{"compound": "BeK₂Rb₂As₂", "space_group": "R3̄m", "system": "at T = 300 K", "method": "r2SCAN+rVV10", "a-axis phonon thermal conductivity κph [W m-1 K-1]": 1.1, "lattice thermal conductivity along [010] [W m-1 K-1]": 1.1, "lattice thermal conductivity along the c axis [W m-1 K-1]": 1.0}
{"compound": "MgLa₂SiO₆", "space_group": "R3̄", "system": "at T = 300 K", "method": "r²SCAN", "a-axis phonon thermal conductivity κph [W m-1 K-1]": 5.1, "lattice thermal conductivity along [010] [W m-1 K-1]": 5.1, "lattice thermal conductivity along the c axis [W m-1 K-1]": 6.0}
{"compound": "NiLaB₃O₇", "space_group": "Cmme", "system": "at T = 600 K", "method": "r2SCAN+U", "a-axis phonon thermal conductivity κph [W m-1 K-1]": 6.3, "lattice thermal conductivity along [010] [W m-1 K-1]": 6.7, "lattice thermal conductivity along the c axis [W m-1 K-1]": 5.2}
{"compound": "GaNiF₆", "space_group": "R3̄", "system": "at T = 600 K", "method": "r2SCAN+U", "a-axis phonon thermal conductivity κph [W m-1 K-1]": 4.7, "lattice thermal conductivity along [010] [W m-1 K-1]": 4.7, "lattice thermal conductivity along the c axis [W m-1 K-1]": 6.6}
{"compound": "BiZnBa₂As", "space_group": "P2₁/m", "system": "at T = 300 K", "method": "r2SCAN+rVV10", "lattice thermal conductivity κL [W m-1 K-1]": 1.3, "isotope-pure lattice thermal conductivity (LTC) [W m-1 K-1]": 1.3, "κ_lat (grain size 100 nm) [W m-1 K-1]": 0.95, "phonon thermal diffusivity [mm²/s]": 1.1, "isochoric heat capacity per unit volume [MJ/(m³ K)]": 1.14, "specific-heat-weighted anharmonic phonon linewidth in percent of frequency": 2.0}
{"compound": "In₂TeSe₂", "space_group": "I4₁md", "system": "at T = 600 K", "method": "r2SCAN+rVV10", "lattice thermal conductivity κL [W m-1 K-1]": 0.57, "isotope-pure lattice thermal conductivity (LTC) [W m-1 K-1]": 0.57, "κ_lat (grain size 100 nm) [W m-1 K-1]": 0.44, "phonon thermal diffusivity [mm²/s]": 0.47, "isochoric heat capacity per unit volume [MJ/(m³ K)]": 1.21, "specific-heat-weighted anharmonic phonon linewidth in percent of frequency": 5.3}
{"compound": "PdZnCuO₄", "space_group": "Imma", "system": "at T = 600 K", "method": "r²SCAN", "lattice thermal conductivity κL [W m-1 K-1]": 11, "isotope-pure lattice thermal conductivity (LTC) [W m-1 K-1]": 11, "κ_lat (grain size 100 nm) [W m-1 K-1]": 6.6, "phonon thermal diffusivity [mm²/s]": 3.2, "isochoric heat capacity per unit volume [MJ/(m³ K)]": 3.53, "specific-heat-weighted anharmonic phonon linewidth in percent of frequency": 2.1}
{"compound": "SnCa₆O₈", "space_group": "Fm3̄m", "system": "at T = 300 K", "method": "r²SCAN", "lattice thermal conductivity κL [W m-1 K-1]": 8.6, "isotope-pure lattice thermal conductivity (LTC) [W m-1 K-1]": 8.7, "κ_lat (grain size 100 nm) [W m-1 K-1]": 5.1, "phonon thermal diffusivity [mm²/s]": 3.6, "isochoric heat capacity per unit volume [MJ/(m³ K)]": 2.37, "specific-heat-weighted anharmonic phonon linewidth in percent of frequency": 1.7}